DFT results

Calculations on Y<sub>3</sub>Mg<sub>4</sub>S<sub>8</sub> [C2/m] with r²SCAN yield a volume of 21 Å³/atom.